DFT results

Q: What does HSE06+D3(BJ)//r2SCAN+rVV10 give for a single Ru adatom on monolayer h-BN (without surface reaction) (remark: the same calculation in r2SCAN+rVV10 missed its lab check)?
A: The binding energy against the free atom (positive if bound) is 0.77 eV.

Task: estimate the ωB97M-V/SMD//B3LYP-D4 result for the second intermediate in the aqueous cleavage of the Ta-O bond of TaO(OH)2-OTaO(OH)2 (a cluster model of Ta2O5) by HO2⁻ (keeping its O-O bond) (3 further explicit waters, etchant at 1 mol/L, a path on which the metal first binds the new group; at this point: with the bond whole and a new group other than water on the metal).
Answer: Ta-O Wiberg bond order (bond to the leaving group) 0.39, intrinsic atomic orbital charge on the central Ta 1.88 e and intrinsic atomic orbital charge on the leaving O -0.82 e